compound & space group & system & experiment & functional & remark & calculated band-gap energy [eV] \\
\hline
AgCu2In & F-43m & - & - & r2SCAN+rVV10 & - & 0.00 \\
Hf3Nb3C4 & P3m1 & at a pressure of 2.5 GPa & - & optB88-vdW & - & 0.00 \\
GeBi2Sb2Te7 & P-3m1 & - & - & HSE06@PBE & doubtful: the step to a band edge, which was taken from another method's bands, may not hold here & 0.44 \\
InAlO3 & - & sheet & - & DFT-HSE06 & - & 1.97 \\
Sb4Se3Te3 & - & sheet & - & PBE+D3(BJ) & - & 0.63 \\
CoNiC4 & R-3m & - & - & DFT-r2SCAN & - & 0.00 \\
rock-salt SnSe & Fm-3m & +1% biaxial strain in the (001) plane & unstrained SnSe (orthorhombic distorted rock salt): band gap = 0.9 eV (300 K, indirect) & DFT-r2SCAN & - & 0.00 \\
Al4N3P & P-43m & - & - & DFT-r2SCAN & doubtful: the gap is so narrow that the bands may be crossed or inverted & 0.12 \\
HfSiO4 & C2 & - & HfSiO4 (amorphous): band gap = 6.0 eV & DFT-r2SCAN & - & 5.10 \\
GaN & - & +1.5% biaxial strain parallel to (0001) & unstrained GaN (2H, P63mc): band gap = 3.39 eV (300 K) & vdW-DF2 & - & 1.05 \\
InGaS2 & - & sheet, with the lattice vectors of InGaSe2 & - & HSE03 & - & 2.14 \\
AgAuBi2 & Immm & - & - & SCAN & - & 0.00 \\